Simulation summary

LaIrBeH2 in P63/mmc, #194 / r2SCAN / volume 13.2 Å³/atom